{"compound": "CsMn2Se3", "space_group": "Cmcm", "method": "r²SCAN+rVV10", "density [g/cm³]": 4.65, "energy above competing phases [meV/atom]": 95, "cohesive energy [eV/atom]": 3.64, "states at Fermi level [per eV per atom]": 0.13}